* Si0.5Ge0.5(100), with OH on each dimer's Si and H on its Ge, on alternate sides of the row, etch step (*Ge)2(*GeH)Si(OH) + HF(g) → (*Ge)(*GeH)SiF(OH) + *GeH (HF breaking the Si-Ge back bond), at the Si that starts bonded to O at 1.66, Ge at 2.38, Ge at 2.39 and Ge at 2.46 Å, whose 2.38 Å bond breaks, 1.22 nm² cell: r²SCAN+rVV10 (remark: one random arrangement of the alloy) change in the cell's outward dipole (at the transition state, from the surface before the step) -0.13 e Å, Hirshfeld charge of the reacting Ge atom (at the transition state) 0.02 e, Hirshfeld charge of the reacting Si atom (at the transition state) 0.24 e, Hirshfeld charge of the reacting F atom (at the transition state) -0.21 e, Hirshfeld charge of the reacting H atom (at the transition state) 0.01 e, change in the cell's outward dipole (with the products adsorbed, from the surface before the step) -0.10 e Å
* low-cristobalite SiO2(101) carrying 4.9 single (Q³) SiOH groups per 100 Å², reaction Si-O-H* + SiH3(NiPr2) → Si-O-SiH3* + HNiPr2 (next cycle's ligand exchange; following O-H* + SiCl4 → O-SiCl3* + HCl and then O-SiCl3* + H2O → O-SiCl2(OH)* + HCl and then O-SiCl2(OH)* + H2O → O-SiCl(OH)2* + HCl and then O-SiCl(OH)2* + H2O → O-Si(OH)3* + HCl; the grafted Si is bonded to one O of the surface), 1.63 nm² surface cell: r²SCAN+rVV10 change in the cell's outward dipole (after the step, with any gaseous product gone, from the surface before the step) -0.26 e Å